Computed values

[r2SCAN+rVV10] tetragonal P2 Pd2 Y1 (I4/mmm), (112)-oriented surface: electron work function = 4.2 eV